[r2SCAN meta-GGA] TiZnAl (P-6m2): volume = 15.3 Å³/atom